Computed values

MgMn2SnO6 (R3), nitrogen substitutional on oxygen (site 1 of 2), 1 in 24 / PBEsol / net μ_spin per cell: 31 μ_B / max. atomic spin moment m_s: 3.625 μ_B
Ba2Au3Ge (Pmm2), palladium substitutional on gold (next to 3 Au), 8.33% Pd / r2SCAN / a-axis lattice constant: 4.459 Å / unit-cell edge length b: 4.686 Å / lattice parameter c: 8.046 Å / average bond length at the dopant site (3 nearest neighbors): 2.773 Å / ΔV/V (per-atom volumes): -0.469 %
Rb2Ag2ZrSe2Te2 (C2), barium substitutional on rubidium, 1 in 8 / MACE-MPA-0 (machine-learned potential) / substitutional energy: -1.1 eV
Pd4Sn(100) slab (Fdd2), 9.6 Å film / r2SCAN / average nearest-neighbor distance ⟨d_NN⟩: 2.706 Å / slab thickness between the outermost nuclei: 7.120 Å / minimum distance between any two atoms: 2.682 Å
TiCrIrZn(110) slab (F-43m), 10.7 Å film / r2SCAN (remark: doubtful) / density of electronic states g(E) within roughly 0.2 eV on either side of the Fermi level: 0.515 states/eV per atom / spin polarization near the Fermi level: 11.91 % / max. atomic spin moment m_s: 3.625 μ_B
BaSiF6(110) slab (Fm-3m), 6.0 Å film / r2SCAN+D4 / calculated lowest direct bandgap: 6.537 eV
Sr2Ag2ZrSe4S (Cm) / BLYP (remark: doubtful: it includes the strain energy of another functional's geometry) / alloy formation enthalpy from the C2/m parent compounds Sr2Ag2ZrS5 and Sr2Ag2ZrSe5: 4.555 meV per atom
Sc3ZrO6 (P21/m), neutral missing scandium atom (site 1 of 3), 40-atom cell, from the pure elements / LDA (remark: doubtful: it includes the strain energy of another functional's geometry) / formation energy: 4.3 eV
AlBN2(010) slab (Pc), 11.3 Å film / TM / valence band maximum below the vacuum level: 5.0 eV
fluorite-type AmO2, nitrogen substitutional on oxygen, 1 in 16 / PBEsol (remark: doubtful) / density of electronic states g(E) within roughly 0.4 eV on either side of the Fermi level: 0.857 states/eV per atom / spin polarization near the Fermi level: 100 %
VPt9Pd2 (P4/mmm), chromium substitutional on vanadium, 1 in 4 / OFR2 / density of electronic states g(E) within roughly 0.4 eV on either side of the Fermi level: 1.281 states/eV per atom / spin polarization near the Fermi level: 10.83 % / max. atomic spin moment m_s: 2.958 μ_B
BaIrRhCu(11-20) slab (R3m), 4.3 Å film / PBEsol / E_surf: 1.5 J/m2
CuAs2Se (P3m1), sheet, 1 layer / MGGAC (remark: doubtful) / work function Φ: 4.5 eV
Co4Cu3 (R-3m) / PBEsol / elastic modulus C13: 109.0 GPa / elastic modulus C33: 368.1 GPa / elastic modulus C44: 71.67 GPa / max. atomic spin moment m_s: 1.644 μ_B / isotropic Poisson ratio (VRH): 0.306 / aggregate compressional wave velocity V_P: 5.884 km s⁻¹
TaMo2SnS8 (P-6m2), neutral missing molybdenum atom, 36-atom cell, from the pure elements / r2SCAN+rVV10 / formation energy: 5.8 eV
ordered Bi2Sn0.5Si0.5O5 (Cm) / HSE06 / calculated band gap E_g: 3.5 eV
CdZnS2 (Cm), (010) surface, 3.9 Å film / HSE06 / calculated lowest direct bandgap: 3.414 eV
PdNiF6(11-20) slab (R-3), 12.3 Å film / SevenNet-l3i5 (machine-learned potential) / E_surf: 0.6 J/m2
cubic perovskite BaMoO3, silicon substitutional on molybdenum, 1 in 8 / TM / density of electronic states g(E) within roughly 0.4 eV on either side of the Fermi level: 0.366 states/eV per atom
CaMgNiGe2 (I-4m2), zirconium substitutional on calcium, 1 in 5 / rVV10 (remark: doubtful: it includes the strain energy of another functional's geometry) / substitutional energy: 0.6 eV
chalcopyrite ZnSiP2 (I-42d), germanium substitutional on silicon, 1 in 8 / PBEsol / substitutional energy: 0.4 eV
Li2RhO2F (P-3m1), neutral Li vacancy, 54-atom cell / PBEsol / net μ_spin per cell: 1 μ_B / max. atomic spin moment m_s: 0.099 μ_B
La4YAu5(101) slab (P4/mmm), 14.4 Å film / PBEsol / work function Φ: 3.3 eV
ordered Ga0.25Al0.75P0.5As0.5 (P3m1), neutral arsenic-on-phosphorus antisite defect (next to 4 Al), 32-atom cell / PBEsol / calculated width of the largest electronic gap close to E_F: 1.274 eV / calculated gap between the highest occupied and lowest unoccupied levels: 1.274 eV
CaRhN (P4/mmm), fluorine substitutional on nitrogen, 1 in 8 / HSE06 / substitutional energy: -1.7 eV
RuPt4Pd(110) slab (P4/mmm), 3.9 Å film / PET-OMat-S (machine-learned potential) / E_surf: 2.0 J/m2
ZrTi2O6 (C2), neutral zirconium-on-titanium antisite defect, 36-atom cell, from the pure elements / MACE-MPA-0 (machine-learned potential) / formation energy: -0.1 eV
BiSb3Te6(010) slab (P21/m), 8.5 Å film / PBEsol / average nearest-neighbor distance ⟨d_NN⟩: 2.856 Å / slab thickness between the outermost nuclei: 7.731 Å / minimum distance between any two atoms: 2.800 Å
CdHgZn2Te4 (I-4) / LDA / hole eff. mass (directional harmonic avg.): 0.112 m_e / shear modulus (VRH average): 17.65 GPa / Hill Young's modulus E_H: 47.56 GPa / highest Γ-point phonon frequency of the simulation cell: 198.3 cm^-1 / isotropic Poisson ratio (VRH): 0.347 / aggregate compressional wave velocity V_P: 3.406 km s⁻¹
ZrPtPd4 (F-43m) / HSE06 / average volume per atom: 16 Å3/atom
In6Ga2PtO8 (Fm-3m), lead substitutional on indium, 1 in 12 / MS0 (remark: doubtful) / net μ_spin per cell: 0.459 μ_B / max. atomic spin moment m_s: 0.079 μ_B
Y5CuTe4 (I4/m) / r2SCAN / a-axis lattice constant: 9.650 Å / lattice parameter c: 6.113 Å / D_calc: 5.942 g/cm^3 / average nearest-neighbor distance ⟨d_NN⟩: 2.910 Å / minimum distance between any two atoms: 2.745 Å